Task: estimate the B3LYP-D4/C-PCM with 12 explicit outer waters result for [MoO3(C2H5O2)]⁻(aq) (trigonal bipyramidal, singlet, ligand bound by 1 alcohol O and 1 alcohol OH, protonated at coordinated alcohol O; ligand, in any protonation state: ethylene glycol).
Answer: mean bond length from Mo to the ligand's alcohol O 1.932 Å, mean bond length from Mo to the ligand's alcohol OH 2.558 Å, average molybdenum–oxo bond length 1.744 Å, number of hydrogen bonds accepted from the solute by outer-shell water molecules 1 and H-bond count with outer waters (solute as acceptor) 7